Computed values

Calculations on BaBiK (P63/mmc) with HSE06 yield a calculated band gap of 0.3 eV.
With HSE06, we obtain for HgPb2P2 (P-3m1) a calculated band gap of 0.4 eV.
Calculations on calcium hydride iodide (CaHI) (P4/nmm) with DD-r2SCANH with spin-orbit coupling yield a calculated band gap of 4.8 eV.
With r²SCAN, we obtain for CaGa2 (Imma) a calculated band gap of 0.0 eV.